clean Mo(110), C atom (bonded to H, O and C, and to 2 Mo of the surface) of intact adsorbed MeCHO, adsorbate coverage of 0.89 per nm² by r2SCAN ΔSCF on r2SCAN+rVV10 geometries → C 1s core-electron binding energy (CEBE) from E_F on a scale anchored to one measured line 285.46 eV
bare m-HfO₂(1̄11) with adsorbed CO, not dissociated, surface concentration 0.76E14 cm-2 by rev-vdW-DF2//r2SCAN+rVV10 → binding energy to the surface (negative if bound) -0.54 eV
CuAu-I Ga₀.₅Al₀.₅As, Au at the Ga position, alloy with an ordered atomic arrangement by DD-RSH-CAM → shortest Au–As bond length, q = +1 2.48 Å, Au off-site displacement, q = +1 0.12 Å, shortest Au–As bond length, q = 0 2.49 Å, Au off-site displacement, q = 0 0.10 Å, shortest Au–As bond length, q = -1 2.51 Å, Au off-site displacement, q = -1 0.04 Å
aqueous equilibrium [MoO3(OH)]⁻ + C2H5NO2 ⇌ [MoO3(C2H4NO2)(H2O)]⁻, ligand, in any protonation state: glycinate by ωB97M-V/C-PCM//B3LYP-D4 with no outer waters (remark: not checked against measurements, and ωB97M-V/SMD's mean absolute error on binding constants is 8.1 log units) → log_10 K (25 °C) 0.7
c-Si, pair made of substitutional In and H in an interstitial position, charge 0, C1 but nearly Cs symmetry, local vibrational mode: the highest of 2, mainly a stretch of Si-H by DFT-r2SCAN (remark: rough, as the stretch pulls hard on its neighbours) → mode frequency (harmonic) 2268 1/cm, ω_harm (64-site cell, 1 k-point) 2264 1/cm, wavenumber ν̃ in the harmonic approximation for ²H on the defect's H site 1621 1/cm
interstitial O at the (10 9̄ 1̄ 7)/(5 1̄1 6 7) asymmetric grain boundary (22°) of hcp Ru, MLFF-screened site, rank 40 out of 136 counting from the most stable, areal solute concentration 0.84 atoms/nm² by LAK + Landauer transport (remark: the same calculation in r2SCAN missed its lab check on pure metals' clean boundaries) → solute-induced increase in specific grain boundary resistance 0.029 fΩ m², resistance-area product 0.693 fΩ m², average reflection probability R for electrons incident from the (10 9̄ 1̄ 7) grain 51.9 %, average reflection probability R for electrons incident from the (5 1̄1 6 7) grain 53.0 %, Landauer conductance per unit area 0.7569 ×10¹⁵ S/m²
electron-impact dissociative attachment of WOI₂ gas forming WOI and I⁻ by B2GP-PLYP-D3(BJ)//ωB97X-D3(BJ) (remark: not checked against measurements) → thermodynamic energy threshold E_thr at 0 K 0.64 eV
gas-phase dissociation MoCp(CO) → Mo(CO) + Cp by B2GP-PLYP-D3(BJ)//ωB97X-D3(BJ) (remark: not checked against measurements; a ground state's spin is unsure; spin-contaminated) → bond cleavage energy at 0 K 4.57 eV
ZnS in F-43m, intrinsic stacking fault on (111), under 3% tensile strain along the plane's normal, counting the work against that constant stress, repeated every 45 Å by HSE06 on r2SCAN geometries (remark: not checked against measurements) → calculated band gap of the unfaulted crystal 3.163 eV
CH₃OH* → CH₃* + OH* on Si-terminated C54-TiSi₂(111) by RPBE//rev-vdW-DF2 (remark: a structure isn't fully relaxed) → activation energy from the adsorbed reactant 1.03 eV, E_TS relative to the gas-phase reactant 1.12 eV
gas-phase dissociation Se(OEt) → Se + OEt by PBE0-D3(BJ)//ωB97X-D3(BJ) (remark: not checked against measurements; a structure keeps a stray imaginary mode) → bond cleavage energy at 0 K 2.32 eV
anatase TiO2, (100) film at +1% biaxial strain, space group Imma by r2SCAN+rVV10 (remark: not checked against measurements) → average bond length at the Ti sites 1.950 Å, minimum bond length around Ti 1.921 Å, effective coordination number of Ti 6, maximum displacement of titanium atoms from their ideal sites 0.02 Å, maximum displacement of oxygen atoms from their ideal sites 0.01 Å
an isolated pair of neutral K and Ba atoms, lowest electronic state found, relative to the separate atoms by scalar-relativistic Hartree-Fock (remark: not checked against measurements) → potential energy of interaction with the atoms 3.25 Å apart 0.859 eV, potential energy of interaction with the atoms 3.5 Å apart 0.578 eV, potential energy of interaction with the atoms 3.75 Å apart 0.410 eV
Y single atom + V_Se(top) in free-standing 1T-PtSe₂ monolayer, at its adsorption site for approach from above, sheet supercell of 47 atoms by r2SCAN+rVV10 → ε_HOMO relative to E_vac on the atom's side -5.12 eV, lowest unoccupied level relative to vacuum on the atom side -5.02 eV
SiMe3Cl adsorbed on β-Si3N4(0001) with 6.0 F and 6.0 NH per nm², not dissociated, surface concentration 0.67E14 cm-2 by HSE06-D3//r2SCAN+rVV10 (remark: not checked against measurements) → binding energy to the surface (negative if bound) -0.51 eV
gaseous ZrCl2I, name: dichloroiodozirconium by ωB97M-V//ωB97X-D3(BJ) (remark: not checked against measurements) → adiabatic ionisation potential (AIP) 7.77 eV
the first transition state in the aqueous cleavage of the Si-Si bond of Si(SiH3)2(OH)-SiH3 (a cluster model of silicon) by OH⁻, 1 further explicit water, etchant at 1 mol/L, associative path; at this point: Si-O forms and H transfer by ωB97M-V/SMD//B3LYP-D4 → Wiberg bond index (WBI) for the Si-Si bond to the departing group 0.95, intrinsic atomic orbital partial charge on the central silicon atom 0.58 e, charge of the departing Si atom in the intrinsic atomic orbital basis 0.36 e, WBI of the forming Si–O bond 0.11
amorphous SiO₂ film surface with an areal OH density of 4.1/nm², Mo(C6H6)2 adsorbed, surface cell area 1.45 nm² by r2SCAN+rVV10 (remark: one patch of a glass that a learned potential made; the slab has a lower form) → shortest molybdenum–hydrogen distance, from the molecule to the surface 2.81 Å, adsorbate net charge from Bader analysis 0.11 e
3C-GaP, Si at the Ga position, q = +1, without phonon-carrier scattering by r2SCAN + T-matrix and Boltzmann transport (remark: this method missed its lab check on dopants that give free carriers; the defect's scattering is probably a little low) → κ_ph (T = 300 K, n_def = 1 × 10¹⁷ cm⁻³) 104 W/m·K, 300 K lattice thermal conductivity at a defect density of 1E18 cm-3 103 W/m·K, κ_L at 300 K with 1 × 10¹⁹ defects/cm³ 98.6 W/m·K, lattice thermal conductivity at 300 K for a defect concentration of 1 × 10²⁰ cm⁻³ 72.5 W/m·K, lattice thermal conductivity at 300 K for a defect concentration of 1 × 10²¹ cm⁻³ 31.5 W/m·K
Y3Pd2 in R-3, r2SCAN structure by PBEsol + Boltzmann transport with a constant mean free path (remark: the same calculation in r2SCAN missed its lab check; a lower, magnetic state may exist) → apparent Hall density at T = 295 K based on the magnitude of the average R_H 6.61 ×10²² cm⁻³, ratio of Hall mobility to mean free path (in nm) at 295 K 0.355 cm²/(V s)
*Ir(CH₂CHCH₂) → *Ir(CH₂CHCH) + *H over Ir(111) by rev-vdW-DF2 (remark: this method puts whole depositions too far uphill) → surface reaction energy ΔE, each adsorbate in its own cell 0.27 eV
SiCl₄/AlN(101̄0)-(OH,H) with one OH on every top Al and one H on every top N, not dissociated, surface concentration 1.08E14 cm-2 by r2SCAN+rVV10 (remark: the surface is metastable, as it has a lower form; at best metastable, as a reacted form is lower in r2SCAN+rVV10) → net charge of the adsorbed species by Bader partitioning 0.00 e, E_vac(after adsorption) − E_vac(before adsorption) 1.60 eV
zinc-blende SiGe in F-43m, interstitial Zr, an ordered alloy, in the lowest form on its migration path by DFT-PBEsol (remark: not checked against measurements) → lowest principal value of the force dipole tensor at defect charge q = 0 (positive when it dilates the crystal) 6.9 eV, intermediate eigenvalue of the elastic dipole tensor in charge state 0 (positive for lattice expansion) 7.8 eV, highest principal component of the elastic dipole tensor, P_max (charge state 0, positive for expansion of the host) 7.8 eV
the Si adatom on Si-terminated ThSi2-type LaSi2(112), ideal cut, lowest-energy termination by DFT-r2SCAN (remark: this method missed its lab check on pure metals' adatoms; a lower path may exist; this ideal face wouldn't be stable in equilibrium) → E_m (∥ [1̄10]) 1.44 eV
bare CoSi2(111), ending in a Si-Co-Si trilayer, surface Co atom (bonded to 7 Si, and to Al of the adsorbate; 0.6 Å below the adsorbate-free surface's top heavy atom) beside reacted AlMe2(OiPr) (split into C4H10AlO (on Co and Si) and CH3 (on Si)), coverage 0.91 per nm² by PBEsol ΔSCF on r2SCAN+rVV10 geometries (remark: its lab check passed, but had no case like this; its calibration, in a metal, may not carry over; other products may be lower) → Co 2p3/2 core-electron binding energy (CEBE) from E_F on a scale anchored to one measured line 778.57 eV
CH₂NH(ads) → CH₂(ads) + NH(ads) on mixed-terminated (Al/Ni) NiAl(110) by rev-vdW-DF2 (remark: this method missed its lab check) → activation energy from the adsorbed reactant 1.02 eV, E_TS relative to the gas-phase reactant -0.17 eV
am-InGaZnO₄, Ga atom (bonded to 4 O; 3.72 Å from the defect) at an O vacancy (charge 0; the missing O was bonded to 2 In and 1 Ga; nearest metals In at 1.4 Å, Ga at 1.7 Å, In at 2.2 Å, Ga at 3.7 Å and Ga at 3.7 Å) by DFT-r2SCAN (remark: such values missed their lab check; a learned potential made the glass) → ⁷¹Ga quadrupole coupling C_Q (eQV_zz/h) 9.4 MHz, quadrupole asymmetry parameter η 0.89
amorphous HfO2 on monolayer WS2, W atom (bonded to 6 S at 2.39 to 2.40 Å; 3.1 Å into the monolayer WS2 from the interface) in a stack by HSE06 on HSE06+D3(BJ) geometries (remark: one small model of the interface) → q_IAO(W) in the ground state 0.42 e
hcp Co, substitutional Ge by RPBE (remark: this method missed its lab check) → Ω_rel 2.2 Å3, dE_f/dε for biaxial strain in the (001) plane, tension positive -38 meV/%, slope of defect formation energy vs. axial tensile strain, uniaxial stress in the [100] direction -11 meV/%
Mo2N (fcc metal with ordered N in half of its octahedral holes)(001) / hcp Ru(0001) junction, sequence from the lowest layer up, 6:17 near-coincidence of surface cells, strains within 1.8%, 4° rotation between one crystal's close-packed rows and the next's by DFT-r2SCAN (remark: this method missed its lab check; an idealized interface) → work of adhesion W_ad of the Mo₂N (lower)/Ru (upper) interface 3.58 J m⁻²
diamond-cubic Ge in Fd-3m, vacancy of Ge, in its lowest form at each charge by DFT-r2SCAN (remark: the spin is unsure) → one third of the trace of the isotropic elastic dipole tensor, Tr(P)/3, in the -1 charge state with the Fermi energy at the valence-band edge (positive if the defect expands the lattice) -7.3 eV
bare Cu(111), reaction Hf(OtBu)4 → Hf(OtBu)3* + OtBu* (Hf(OtBu)4 = tetrakis(tert-butoxo)hafnium) at a full inhibitor layer of acetylacetone (enol) (bound by Hacac → C5H7O2* + ½ H2; 2.7 per nm²), less one molecule per cell,, 1.48 nm² cell, gas at 10 Pa by transition-state theory on r2SCAN+rVV10 (remark: not checked against measurements; an unconfirmed saddle; the inhibitors move aside, over an unknown barrier; with estimated vibrations) → Arrhenius activation energy E_a with the adsorbed state as initial state, T = 250 °C 0.72 eV, log10 A (s⁻¹), reaction from the adsorbed state, 250 °C 12.7, base-10 logarithm of the unimolecular rate constant from the adsorbed state in s⁻¹ at 250 °C 5.7, log10 of the fraction of impinging molecules that react at 250 °C -6.0